- GeS in P63mc, sheet, 1 layer: HSE06+BSE binding energy of the lowest Q = 0 exciton 1.050 eV, spectral position of the lowest-energy bright exciton 2.421 eV
- LiCu2TaS4 in P-42m: G0W0+BSE binding energy of the lowest Q = 0 exciton 0.786 eV, n_BSE(589 nm) 2.486
- ZrS2 in R-3m, #166, nanosheet, 1 layer: HSE06+BSE binding energy of the lowest Q = 0 exciton 0.630 eV, spectral position of the lowest-energy bright exciton 1.914 eV
- AgLi5O4 in C2/m, #12: G0W0+BSE binding energy of the lowest Q = 0 exciton 1.900 eV
- SrNb2O6 in C2/m: HSE06+BSE binding energy of the lowest Q = 0 exciton 1.006 eV, spectral position of the lowest-energy bright exciton 4.342 eV, n_BSE(589 nm) 2.101
- Cu2LaTlCl6 in R-3, #148: HSE06+BSE (remark: doubtful) binding energy of the lowest Q = 0 exciton 1.201 eV, spectral position of the lowest-energy bright exciton 3.207 eV, photon energy at which the absorption coefficient reaches 10 μm⁻¹ 3.182 eV, reflectance at 589 nm 10.08 %, refractive index at 589 nm 1.930
- (001) AlLiH4 surface in I4_1/a, #88, 5.2 Å film: HSE06+BSE binding energy of the lowest Q = 0 exciton 1.676 eV, spectral position of the lowest-energy bright exciton 4.335 eV
- MnNa2H6 in Fm-3m, #225: HSE06+BSE binding energy of the lowest Q = 0 exciton 2.435 eV, spectral position of the lowest-energy bright exciton 1.999 eV
- Sc2SrO4 in Cmcm, #63: HSE06+BSE binding energy of the lowest Q = 0 exciton 0.566 eV, n_BSE(589 nm) 2.064
- Sr2PdO4 in Pbam, (010) surface, 4.9 Å film: HSE06+BSE binding energy of the lowest Q = 0 exciton 1.483 eV, spectral position of the lowest-energy bright exciton 1.495 eV
- SiC in R3m, sheet, 3 layers: HSE06+BSE binding energy of the lowest Q = 0 exciton 0.453 eV, spectral position of the lowest-energy bright exciton 2.309 eV
- ScK3H6 in C2/m, #12: G0W0+BSE binding energy of the lowest Q = 0 exciton 1.886 eV, spectral position of the lowest-energy bright exciton 4.715 eV, n_BSE(589 nm) 1.731